transition-state theory on RPBE with PBEsol's prefactor gives a single niobium atom on the (110) face of rhodium (remark: the same calculation in r2SCAN+rVV10 missed its lab check on barriers; the adatom is metastable, as it's lower once it enters or rearranges the surface) a surface-diffusion hop rate per path, second-lowest-barrier direction, 25 °C of 3e-16 s⁻¹, a surface-diffusion hop rate per path, second-lowest-barrier direction, 100 °C of 1.1e-10 s⁻¹, a surface-diffusion hop rate per path, second-lowest-barrier direction, 250 °C of 0.00023 s⁻¹ and a surface-diffusion hop rate per path, second-lowest-barrier direction, 400 °C of 0.74 s⁻¹.